* Ru substituting for Al at the Σ5 (210)[001] symmetric tilt grain boundary in CsCl-type RuAl, 2.51 solute atoms per nm²: DFT-r2SCAN (remark: the functionals differ on the solute's moment) magnetic moment of the Ru solute 0.30 μ_B